Computed values

Formula, Space group, Case, Functional, Result
yttrium silver gallium silicide (YAg2GaSi), Cmcm, -, HSEsol, calculated bandgap energy 0.00 eV
Au8 F6 O1, R-3, -, r2SCAN+D3(BJ)-ATM, density of states within about 0.4 eV of the Fermi energy 0.370 states/eV per atom
BaSi, Cmcm, -, r²SCAN, density of states within about 0.2 eV of the Fermi energy 0.247 states/eV per atom
lutetium copper oxide (Lu2CuO4), Cmce, on the lattice of La2CuO4, r²SCAN, calculated bandgap energy 0.00 eV